Calculated properties

* an isolated pair of neutral Si and La atoms, lowest electronic state found, classical scattering by the repulsive part of the potential, by centre-of-mass energy: scalar-relativistic MP2 (remark: not checked against measurements; less sure, as one determinant describes the pair poorly) elastic momentum-transfer cross section Q$_m$ at 100 eV 4.61 Å², elastic momentum-transfer cross section Q$_m$ at 300 eV 2.64 Å²